According to DFT (r2SCAN), YPt4Zn (No. 216) has a total DOS at the Fermi energy calculated with SOC of 0.40 per eV per atom and a cohesive energy including spin-orbit coupling of 5.15 eV atom⁻¹. According to DFT (r2SCAN), Y3IrAl3SnGe (No. 174) has a total DOS at the Fermi energy calculated with SOC of 0.24 per eV per atom. According to DFT (r2SCAN), HfZrNi2Cu2Al2 (P-4m2) has a total DOS at the Fermi energy calculated with SOC of 0.39 per eV per atom and a cohesive energy including spin-orbit coupling of 4.98 eV atom⁻¹. At the r2SCAN+rVV10 level, KAg2AmTe4 (No. 107) shows a total DOS at the Fermi energy calculated with SOC of 0.45 per eV per atom. At the r2SCAN+rVV10 level, Ba4AcS5 (No. 87) shows a total DOS at the Fermi energy calculated with SOC of 0.25 per eV per atom. According to DFT (r2SCAN), Mg8Ag2Sn (C2/m) has a total DOS at the Fermi energy calculated with SOC of 0.33 per eV per atom. According to DFT (r2SCAN), AgAuZn5 (No. 74) has a total DOS at the Fermi energy calculated with SOC of 0.23 per eV per atom. According to DFT (r2SCAN), Ir5CuZn6 (Cmmm) has a total DOS at the Fermi energy calculated with SOC of 0.52 per eV per atom and a cohesive energy including spin-orbit coupling of 3.90 eV atom⁻¹.